Computed values

crystal  space group  case  functional  remark  result
Sc_Al–V_N complex at the 180° (21-30) domain wall in wurtzite AlN  -  IDB* inversion domain boundary, kinks every 2½ unit cells, wall step by motion of these kinks, defect charge +1, positions (0.333, 0.667, 0) and (0.667, 0.333, 0) in units of the nonpolar parent's lattice vectors, 1 defect per 82 Å² of wall  LDA on r²SCAN+rVV10 geometries  not checked against measurements; uncorrected for its images' field, which can attract the wall  domain-wall binding energy of the defect (positive = bound) 0.380 eV; abs(ΔE) between the two domains 0.000 eV
bare monoclinic HfO2(001)  -  surface Hf atom (bonded to 4 O, and to S of the adsorbate; 0.8 Å below the adsorbate-free surface's top heavy atom) beside reacted H2S (split into SH (on Hf) and H (on O)), coverage 0.95 per nm²  PBEsol ΔSCF on r²SCAN+rVV10 geometries  its lab check passed, but had no case like this; the surface is metastable, as it has a lower form; other products may be lower; less sure for a transition metal in a compound  ΔBE(Hf 4f7/2) vs. the substrate peak -0.18 eV
Cu native-oxide surrogate, Cu2O(100) with 5.6 bridging OH per square nanometer  -  tetrakis(dimethylamido)hafnium adsorbed on a full inhibitor layer of 3-hexyne (bound by hexyne + H* → C6H11*; 2.8 per nm²), less one molecule per cell,, supercell area of 1.43 nm²  transition-state theory on optB88-vdW//r²SCAN+rVV10  not checked against measurements; with estimated vibrations  Arrhenius activation energy of molecular desorption at 250 °C 0.95 eV; decadic logarithm of the molecular desorption rate constant in s⁻¹ at 150 °C 7.7; decadic logarithm of the molecular desorption rate constant in s⁻¹ at 250 °C 9.9; decadic logarithm of the molecular desorption rate constant in s⁻¹ at 350 °C 11.4
bare (100) face of TiN  -  reaction [C2H6N]* + Ru(dmbd)(CO)3 → [C2H6N]Ru(dmbd)(CO)2* + CO (Ru(dmbd)(CO)3 = tricarbonyl(2,3-dimethylbutadiene)ruthenium) at a full inhibitor layer of bis(dimethylamino)dimethylsilane (bound by SiMe2(NMe2)2 → SiC4H12N* + C2H6N*; 1.1 per nm²), cell footprint 1.78 nm², gas pressure set to 10 Pa  transition-state theory on optB88-vdW//r²SCAN+rVV10  not checked against measurements; from a constrained structure, not a true saddle; its electronic state is in doubt; with estimated vibrations  kB T² d ln k/dT for the reaction from the adsorbed state at 250 °C 1.96 eV; base-10 logarithm of the unimolecular rate constant from the adsorbed state in s⁻¹ at 250 °C -5.8; common logarithm of the rate coefficient for the reverse process (per second) at 250 °C 7.5; log10 of the reactive sticking probability at 250 °C -17.3
tetragonal (P42/nmc) Hf0.5Zr0.5O2 with Gd on 6.25% of the cation sites and compensating vacancies on 1.56% of the O sites  -  clamped to the polar phase's (111) plane at -1% biaxial strain, in its own lowest orientation, one quasi-random Hf15Zr15Gd2O63 cell  r²SCAN+rVV10  not checked against measurements  min(apc, bpc, cpc) 5.092 Å; second-longest pseudocubic lattice parameter 5.115 Å; longest cell edge in the pseudocubic setting 5.159 Å
L12 LaSn3  Pm-3m  -  PBEsol + Boltzmann transport with electron-phonon scattering  the same calculation in r2SCAN missed its lab check  phonon contribution to the electrical resistivity at 295 K 19.2 micro-ohm cm; electron mean free path at 295 K, ρλ/ρph 4.85 nm
5-fold site of α-AlF3(01-12)  -  reaction Al* + F* + Zn(C2H5)2(g) → Al(C2H5)* + ZnF(C2H5)(g) at a top Al atom (originally bonded to 5 F), cell area 1.92 nm²  r²SCAN+rVV10  not checked against measurements; a state may be metastable  reaction energy of the ligand's uptake 1.30 eV
amorphous SiO2 with 4.1 OH per nm²  -  reaction O-H* + HfI4 → O-HfI3* + HI, 1.45 nm² cell  HSE06-D3(BJ)//r²SCAN+rVV10  r2SCAN+rVV10 missed its lab check on barriers; one patch of a glass that a learned potential made; the adsorbed and transition states count from slightly different forms of the surface; the slab has a lower form  ΔE‡ (from the adsorbed state) 0.70 eV
beta-Si3N4  P63/m  Si interstitial, charge +3, spin 1/2, about Cs symmetry, nucleus: Si with 4 N at 1.64 to 1.81 Å and 2 Si at 2.44 to 2.46 Å, part of the defect, 2.46 Å from the atom with the most spin  DFT-HSE06  the isotropic part lacks core polarization  ²⁹Si principal hyperfine coupling constant (smallest in magnitude) -3.05 MHz; ²⁹Si principal hyperfine coupling constant (intermediate in magnitude) -3.62 MHz; ²⁹Si HF tensor principal value Aii (largest in magnitude) -3.89 MHz
4H-SiC  P63mc  interstitial W, in its lowest form at each charge  DFT-r2SCAN  not checked against measurements  minimum eigenvalue of the elastic dipole tensor P(q = +1), electron chemical potential at the VBM (positive for a defect that expands the host) 10.3 eV; P2 (principal elastic dipole components ordered P1 ≤ P2 ≤ P3, positive = expansive), q = +1, EF = E_VBM 28.3 eV; most positive principal value of the elastic dipole tensor for charge state +1, Fermi level pinned at the VBM (positive for an expansive defect) 28.3 eV
decomposition of surface-bound RuO2 to surface-bound RuO and O on Ru(0001) with 5.9 coadsorbed N atoms per nm²  -  A = 1.02 nm²  harmonic transition-state theory on RPBE//rev-vdW-DF2  -  decadic logarithm of the forward rate coefficient in s⁻¹ at 200 °C 7.5; decadic logarithm of the forward rate coefficient in s⁻¹ at 300 °C 8.4; decadic logarithm of the forward rate coefficient in s⁻¹ at 400 °C 9.0; base-10 logarithm of the per-site reverse rate constant in s⁻¹ at 300 °C and unit coverages 5.7
amorphous InGaZnO_x (In/Ga/Zn molar ratio 2/3/1)  -  O atom (bonded to 2 Ga and 1 Zn at 1.89 to 1.97 Å), undefected host, quenched structure no. 2  r²SCAN with semicore states  such values missed their lab check; a learned potential made the glass; the sign means little, as η is near 1  electric quadrupole coupling constant C_Q of the O-17 nucleus -4.54 MHz